Calculations on YAP (yttrium orthoaluminate) ((001) plane strained biaxially by -2.4%) with HSE06 hybrid DFT yield a calculated energy gap of 7.07 eV.
Calculations on trigonal BeZnSeTe in P3m1, No. 156 (pressure: 1.5 GPa) with DFT (PBEsol) yield an average lattice thermal conductivity at 300 K of 22.58 W/(m K), a phonon thermal conductivity perpendicular to the c-axis at 300 K of 24.30 W/(m K), a c-axis component of the lattice thermal conductivity tensor at 300 K of 19.14 W/(m K) and a mean κ_lat of the monoisotopic crystal at T = 300 K of 24.88 W/(m K).
Calculations on orthorhombic CsKPt3Se4 in Fmm2, No. 42 with HSE06 hybrid DFT yield a heat of formation of -0.87 eV per atom.
Calculations on orthorhombic PbSn3TeSe3 in Amm2, No. 38 with DFT (PBEsol) (remark: doubtful: the cells may differ in a second way, such as a distortion that only some of them made, so their differences needn't come from the stated change) yield an ω_max(Γ) of the simulation cell of 142.2 cm^-1 and an alloy formation enthalpy from the Cmmm parent compounds PbSn3Te4 and PbSn3Se4 of 13.83 meV atom⁻¹.
With MS-PBEl, we obtain for ZnZr3 in P-6m2 a cell volume per atom of 21.4 Å^3/atom.
With r2SCAN+SOC, we obtain for monoclinic FeNi2Se4 in C2/m, No. 12 (remark: doubtful) a density of states within about 0.2 eV of the Fermi energy of 0.455 states/eV per atom, a maximum local spin moment of 3.275 μ_B and a max. abs. orbital moment on a single atom of 0.068 μ_B.
With HSE06 hybrid DFT, we obtain for tetragonal AgCuAl2 in I-4m2, No. 119 a lowest optical phonon frequency at Γ (imaginary shown as negative) of 109.7 cm^-1.
With DFT-LDA, we obtain for rhombohedral Pb2SnI6 in R-3m, No. 166 an electron band mass of 0.32 m_e.